Computed values

According to r2SCAN-D4/SMD//B3LYP-D4, the aqueous cleavage of the Si-Si bond of SiH(SiH3)2-SiH3 (a cluster model of silicon) by HF (no further explicit waters, etchant at 1 mol/L, direct path with no adduct) (remark: this method missed its lab check) has a free energy of activation ΔG$_{act}$ (25 °C, max. rise from reactants or any prior minimum) of 176.2 kJ mol⁻¹ and a common logarithm of the transition-state theory (TST) rate per bond per second in 1 molar etchant at 25 °C of -18.1. According to LC-ωPBE-D3(BJ)/SMD//B3LYP-D4, the NbO(OH)2-NHNbO(OH)2 + H2O2 reaction (aq, Nb–N cleavage, O–O retained, cluster model of oxidized Nb nitride surface) (3 additional explicit waters, etchant concentration 1 mol/L, via initial coordination of the entering group to the metal) (remark: this method missed its lab check; the metal has fewer neighbors than in many solids, so may react far more easily than its film; the metal may hold too few waters; ωB97M-V's barriers on metals are below measured ones; forms with a further bridge, which can be much lower, were left out) has a free energy of activation ΔG$_{act}$ (25 °C, max. rise from reactants or any prior minimum) of 9.9 kJ mol⁻¹ and a common logarithm of the transition-state theory (TST) rate per bond per second in 1 molar etchant at 25 °C of 11.1. At the PBE0-D3(BJ)/SMD//B3LYP-D4 level, the aqueous cleavage of the Si-C bond of Si(OH)3-CH3 (a cluster model of a low-k organosilicate) by acid hydrolysis with H3O⁺ (6 further explicit waters, etchant at 1 mol/L, dissociative path) (remark: this method missed its lab check; probably too high, as the hydronium must stay beside the bond) shows a free energy of activation ΔG$_{act}$ (25 °C, max. rise from reactants or any prior minimum) of 166.0 kJ mol⁻¹ and a common logarithm of the transition-state theory (TST) rate per bond per second in 1 molar etchant at 25 °C of -16.3. At the r2SCAN-D4/SMD//B3LYP-D4 level, aqueous-phase scission of the Si-N linkage of the cluster Si(NH$_2$)$_2$(OH)-NHSiH$_3$ (model for silicon nitride) by NH$_2$OH, with O as the attacking atom (with 3 extra explicit solvent waters and 1 molar etchant, a second alternative (associative) to the lowest-lying pathway found) (remark: this method missed its lab check; rough, as a constrained structure stands in for a saddle; ωB97M-V's Si-N barriers are far below those from measured etch rates) shows a free energy of activation ΔG$_{act}$ (25 °C, max. rise from reactants or any prior minimum) of 67.1 kJ mol⁻¹. According to ωB97M-V/SMD//B3LYP-D4, Sn–N bond breaking by HF$_2$⁻(aq) in the Sn(OH)$_3$-NHSn(OH)$_3$ cluster model of an oxidized Sn nitride surface (3 additional explicit waters, etchant concentration 1 mol/L, via initial coordination of the entering group to the metal) (remark: this method missed its lab check; the metal has fewer neighbors than in many solids, so may react far more easily than its film; the metal may hold too few waters; ωB97M-V's barriers on metals are below measured ones; forms with a further bridge, which can be much lower, were left out) has a free energy of activation ΔG$_{act}$ (25 °C, max. rise from reactants or any prior minimum) of 71.2 kJ mol⁻¹ and a common logarithm of the transition-state theory (TST) rate per bond per second in 1 molar etchant at 25 °C of 0.3. According to PBE0-D3(BJ)/SMD//B3LYP-D4, the aqueous cleavage of the Si-O bond of SiF-O at a corner of the prism Si6O9, on the edge between its two triangles, whose other corners bear H (a cluster model of SiO2) by OH⁻ (3 additional explicit H₂O, etchant at 1 mol L⁻¹, associative reaction path) (remark: this method missed its lab check) has a free energy of activation ΔG$_{act}$ (25 °C, max. rise from reactants or any prior minimum) of 50.2 kJ mol⁻¹ and a common logarithm of the transition-state theory (TST) rate per bond per second in 1 molar etchant at 25 °C of 4.0. According to LC-ωPBE-D3(BJ)/SMD//B3LYP-D4, the aqueous oxidation of the SiH-Si back bond at a corner site of an H-capped Si10 cluster modelling silicon (111), by H$_2$O$_2$ with NH$_3$ (3 more explicit waters, c(etchant) = 1 mol/L, etchant preassembled, oxidation in multiple steps) (remark: this method missed its lab check) has a free energy of activation ΔG$_{act}$ (25 °C, max. rise from reactants or any prior minimum) of 95.8 kJ mol⁻¹ and a log10 of the reaction rate per bond in 1/s from the Eyring equation at 25 °C with the preassociated etchant complex at 1 M of -4.0. According to ωB97M-V/SMD//B3LYP-D4, H$_3$PO$_4$-facilitated water attack on cluster-modeled SiCN (SiF$_3$-N(CH$_3$)$_2$) with Si-N bond rupture in an aqueous medium (3 additional explicit H₂O, etchant at 1 mol L⁻¹, associative reaction path) (remark: this method missed its lab check; rough, as its top isn't a saddle; ωB97M-V's Si-N barriers are far below those from measured etch rates) has a free energy of activation ΔG$_{act}$ (25 °C, max. rise from reactants or any prior minimum) of 62.3 kJ mol⁻¹ and a common logarithm of the transition-state theory (TST) rate per bond per second in 1 molar etchant at 25 °C of 1.9. According to ωB97M-V/SMD//B3LYP-D4, Ge–Si bond oxidation in GeH$_3$-SiH$_3$ (SiGe model cluster) by aqueous ClO⁻ (extra explicit H2O: 3, etchant: 1 mol/L, mechanism: one-step oxidation) (remark: this method missed its lab check; only the oxidant's O transfer was searched, and its Cl transfer may be much faster; ωB97M-V's barriers for Ge and SiGe are far above those from measured etch rates) has a free energy of activation ΔG$_{act}$ (25 °C, max. rise from reactants or any prior minimum) of 61.9 kJ mol⁻¹, a common logarithm of the transition-state theory (TST) rate per bond per second in 1 molar etchant at 25 °C of 1.9 and a dilute-limit log k at 25 °C (k = second-order Eyring rate constant per bond in M⁻¹ s⁻¹) of 1.9. According to PBE0-D3(BJ)/SMD//B3LYP-D4, HCl-induced Zr–N bond rupture in the oxidized zirconium nitride surface model Zr(OH)$_3$-NHZr(OH)$_3$ under aqueous conditions (via initial addition of the incoming ligand to the metal, 1 M etchant as a preformed complex, 3 added explicit waters) (remark: this method missed its lab check; the metal has fewer neighbors than in many solids, so may react far more easily than its film; the metal may hold too few waters; ωB97M-V's barriers on metals are below measured ones; forms with a further bridge, which can be much lower, were left out) has a free energy of activation ΔG$_{act}$ (25 °C, max. rise from reactants or any prior minimum) of 41.8 kJ mol⁻¹ and a log10 of the reaction rate per bond in 1/s from the Eyring equation at 25 °C with the preassociated etchant complex at 1 M of 5.5. According to r2SCAN-D4/SMD//B3LYP-D4, the aqueous cleavage of the Si-Si bond of Si(OH)3-SiH2PH2 (a cluster model of phosphorus-doped silicon) by HF (3 additional explicit H₂O, etchant at 1 mol L⁻¹, associative reaction path) (remark: this method missed its lab check) has a free energy of activation ΔG$_{act}$ (25 °C, max. rise from reactants or any prior minimum) of 70.0 kJ mol⁻¹ and a common logarithm of the transition-state theory (TST) rate per bond per second in 1 molar etchant at 25 °C of 0.5. At the LC-ωPBE-D3(BJ)/SMD//B3LYP-D4 level, Si–Si bond rupture on H₂O attack in aqueous medium (silicon represented by the cluster Si(OH)$_3$–SiH(SiH$_3$)$_2$) (associative reaction in pure water with 3 more waters included explicitly) (remark: this method missed its lab check) shows a free energy of activation ΔG$_{act}$ (25 °C, max. rise from reactants or any prior minimum) of 98.4 kJ mol⁻¹ and a base-10 logarithm of the per-bond Eyring rate (s⁻¹) in neat water at 25 °C of -4.4. At the r2SCAN-D4/SMD//B3LYP-D4 level, Si–N bond scission by NH$_4$⁺/HF$_2$⁻ in water for the Si(NH$_2$)$_2$(OH)-NH$_2$ cluster model of silicon nitride (3 additional explicit water molecules, 1 M preassociated etchant, associative pathway) (remark: this method missed its lab check; ωB97M-V's Si-N barriers are far below those from measured etch rates) shows an activation free energy at 25 °C (largest rise from the reactants or any earlier minimum, on or off the pathway) of 25.5 kJ mol⁻¹ and a log10 of the reaction rate per bond in 1/s from the Eyring equation at 25 °C with the preassociated etchant complex at 1 M of 8.3. At the ωB97M-V/SMD//B3LYP-D4 level, the reaction of the F⁻ anion with Zr(OH)$_3$–OZr(OH)$_3$ (model compound for ZrO$_2$) that cleaves the Zr–O linkage in water (no further explicit waters, etchant at 1 mol/L, an alternative to the lowest path found, a path on which the metal first binds the new group) (remark: this method missed its lab check; the metal has fewer neighbors than in many solids, so may react far more easily than its film; the metal may hold too few waters; with so few waters the barrier may be far off; ωB97M-V's barriers on metals are below measured ones; forms with a further bridge, which can be much lower, were left out) shows a free energy of activation ΔG$_{act}$ (25 °C, max. rise from reactants or any prior minimum) of 98.8 kJ mol⁻¹. According to r2SCAN-D4/SMD//B3LYP-D4, the aqueous cleavage of the Ge-Si bond of GeH(SiH3)2-SiH3 (a cluster model of SiGe) by acid hydrolysis with H3O⁺ (3 further explicit waters, etchant at 1 mol/L, an alternative to the lowest path found, dissociative path) (remark: this method missed its lab check; rough, as a constrained structure stands in for a saddle; ωB97M-V's barriers for Ge and SiGe are far above those from measured etch rates) has a free energy of activation ΔG$_{act}$ (25 °C, max. rise from reactants or any prior minimum) of 198.3 kJ mol⁻¹. According to ωB97M-V/SMD//B3LYP-D4, the aqueous reaction Si(NH$_2$)(OH)$_2$-N(SiH$_3$)$_2$ + H$_2$F$_3$⁻ (Si–N scission, SiN_x cluster model) (3 additional explicit H₂O, etchant at 1 mol L⁻¹, associative reaction path) (remark: this method missed its lab check; probably overstates the barrier, as another protonated group would leave first; ωB97M-V's Si-N barriers are far below those from measured etch rates) has an activation free energy at 25 °C (largest rise from the reactants or any earlier minimum, on or off the pathway) of 32.4 kJ mol⁻¹ and a common logarithm of the transition-state theory (TST) rate per bond per second in 1 molar etchant at 25 °C of 7.1.